DFT results

Within HSE06, tetragonal Al1 Na1 Se4 Si1 (I-4, tetragonal) (at the lattice parameters of NaAlSiS4) (remark: doubtful) is found to have a m_h* (harmonic average over directions) of 1.088 m_0.
rhombohedral tantalum niobium tungsten carbide (TaNb2WC4) (R3m, rhombohedral) (at the lattice parameters of ZrNb2WC4) was studied in r2SCAN, where its K_0 equals 280 GPa.
monoclinic indium hafnium oxide (In2Hf2O7) (C2/m, monoclinic) was studied in MACE-MPA-0 (machine-learned potential), where its cell volume per atom equals 16 A^3/atom.
Within SevenNet-l3i5 (machine-learned potential), tetragonal WRu4 intermetallic (I4/m, tetragonal) is found to have a ΔH_f of 0.0 eV per atom.